When antisite In on the P sublattice in zinc-blende indium phosphide (net magnetization 0 μB (q = +4), 1 μB (q = +3)) is calculated with DFT (r2SCAN) (remark: one charge is never the lowest (negative U); one charge would lose its carrier to a band; such values missed their lab check), the relaxation energy (charge +3, from the geometry of charge +4) is 0.56 eV.
We ran LAK on r2SCAN geometries on an O atom (of a hydroxyl; neighbours Ga at 1.89 Å (which has 5 O), Ga at 1.89 Å (4 O); H at 1.001 Å; 1.0 Å from the defect) at interstitial H (charge -1; as a hydroxyl; nearest metals Ga at 2.4 Å, Ga at 2.5 Å, Ga at 2.5 Å, Ga at 2.6 Å and Zn at 2.6 Å) in amorphous Ga-Zn-O with Ga:Zn = 5:1 (remark: such values missed their lab check; a learned potential made the glass; metals trap two of the electrons; includes a lasting rearrangement of the glass) and found that its quadrupole coupling C_Q of ¹⁷O is 6.92 MHz and its field-gradient asymmetry η is 0.35.
We ran optB86b-vdW on r2SCAN geometries on vacancy-mediated migration of Zn in niobium carbide (#225) (Nb-substitutional, in a pair with V_Nb, rich limits at Δμi = 0 or zero vacancy formation energy, whichever is reached first, without other compounds) (remark: the same calculation in r2SCAN missed its lab check; diffusion in real samples may be far faster) and found that its activation energy of diffusion with equilibrium vacancies (Nb-rich) is 7.93 eV and its activation energy of diffusion with equilibrium vacancies (C-rich) is 7.80 eV.
We ran hybrid DFT (HSE06) on a defect pair of F substituting for O and Mg substituting for Al in alpha-alumina (#167) (charge -1, spin 1/2, about C1 symmetry, nucleus: O with 4 Al at 1.85 to 1.98 Å, 1.87 Å from the atom with the most spin) (remark: this charge is never the stable one) and found that its principal ¹⁷O hyperfine value (smallest in size) is -93.9 MHz, its principal ¹⁷O hyperfine value (middle in size) is -94.0 MHz, its principal ¹⁷O hyperfine value (largest in size) is -109 MHz and its core-polarization part of the isotropic ¹⁷O hyperfine coupling is 2.11 MHz.
When Rh on Y's site in YAl3N4 (Cm) (an ordered alloy) is calculated with G0W0@r2SCAN + r2SCAN relaxation energies (remark: less sure for a partly filled d or f shell; a charge may not be stable; an unsure finite-size correction; the carriers may be the host's own; the host's gap may be too narrow; not converged with the cell's size; not checked against measurements), the transition level above valence band (+3/+2) is -0.11 eV.
We ran rev-vdW-DF2 on N(CH3)2 adsorbed on C-precovered (5.9 nm⁻²) Si-terminated NbSi2(10-12) (cell cross-section 1.53 nm^2) (remark: this method missed its lab check on clean surfaces; the surface itself rearranges; the layer rearranges into a lower form than its reference; the search may have missed a lower arrangement of the layer; the layer is metastable) and found that its formation energy (against CH4(g), NH3(g) and H2(g)) is 1.23 eV and its change in adsorption energy from the clean surface (positive if weaker) is 0.68 eV.
When the gas-phase reaction Sr(NEt2)2 → SrH(NEt2) + EtN=CHMe is calculated with ωB97M-V//PBE0-D3(BJ) (remark: not checked against measurements), the Gibbs energy of reaction at 700 K and 1 bar is 8 kJ/mol.
We ran r2SCAN+rVV10//rev-vdW-DF2 on the reaction CH3CH(CH3)OH* → CH3CH(CH3)O* + H* on Mo(110) precovered with 2.3 (Cp) per nm² (1.75 nm² cell) (remark: the same calculation in rev-vdW-DF2 missed its lab check on clean surfaces' barriers; the clean surface's cell may differ in width) and found that its energy of the transition state less that on the clean surface, both relative to the gas is 0.21 eV.